{"compound": "Zr2RuRh", "space_group": "P4/mmm", "method": "r2SCAN", "Drude plasma energy ħΩ_p [eV]": 5.05, "vF,rms [×10⁵ m/s]": 4.95, "ρ·λ [×10⁻¹⁶ Ω m²]": 10.3, "lowest plasma frequency ωp [eV]": 5.03, "maximum plasma frequency [eV]": 5.09, "resistivity scaling figure of merit ρλ for the best axis [×10⁻¹⁶ Ω m²]": 9.98}
{"compound": "Rh4SnAs3", "space_group": "Pm", "method": "r2SCAN", "Drude plasma energy ħΩ_p [eV]": 2.77, "vF,rms [×10⁵ m/s]": 3.30, "ρ·λ [×10⁻¹⁶ Ω m²]": 24.9, "lowest plasma frequency ωp [eV]": 2.15, "maximum plasma frequency [eV]": 3.26, "resistivity scaling figure of merit ρλ for the best axis [×10⁻¹⁶ Ω m²]": 20.0}
{"compound": "K2Cu5Te5", "space_group": "Cmcm", "method": "r2SCAN+rVV10", "Drude plasma energy ħΩ_p [eV]": 2.35, "vF,rms [×10⁵ m/s]": 5.41, "ρ·λ [×10⁻¹⁶ Ω m²]": 49.0, "lowest plasma frequency ωp [eV]": 0.29, "maximum plasma frequency [eV]": 3.94, "resistivity scaling figure of merit ρλ for the best axis [×10⁻¹⁶ Ω m²]": 17.9}
{"compound": "Pt3Sb2", "space_group": "P-3m1", "method": "r2SCAN", "Drude plasma energy ħΩ_p [eV]": 5.73, "vF,rms [×10⁵ m/s]": 7.87, "ρ·λ [×10⁻¹⁶ Ω m²]": 13.1, "lowest plasma frequency ωp [eV]": 5.21, "maximum plasma frequency [eV]": 5.97, "resistivity scaling figure of merit ρλ for the best axis [×10⁻¹⁶ Ω m²]": 11.8}